* La3Pd3Ge(010) surface in Imm2, 10.8 Å thick: DFT-PBEsol surface energy 1.1 J/m2
* Fe4Co3PtNi2(110) surface in P4mm, 8.0 Å thick: MACE-MPA-0 (machine-learned potential) surface energy 2.1 J/m2
* SrRh2Sn2(100) surface in I4/mmm, 6.6 Å thick: rev-vdW-DF2 (remark: doubtful: it includes the strain energy of another functional's geometry) surface energy 1.2 J/m2
* TaNb2(010) surface in Cmmm, 6.9 Å thick: DFT-HSE06 (remark: doubtful: it includes the strain energy of another functional's geometry) surface energy 2.5 J/m2
* RhSb2 in P21/c, (001) surface, 6.0 Å film: vdW-DF3-opt2 (remark: doubtful: it includes the strain energy of another functional's geometry) surface energy 0.8 J/m2
* Cr3N2(0001) surface in R-3c, 9.4 Å thick: DFT-HSE06 (remark: doubtful: it includes the strain energy of another functional's geometry) surface energy 2.1 J/m2
* Pt2Te in P63/mmc, (0001) surface, 13.0 Å film: DFT-PBEsol surface energy 2.1 J/m2
* TaGe2 in P6222, (0001) surface, 9.0 Å film: SevenNet-0 (machine-learned potential) surface energy 1.1 J/m2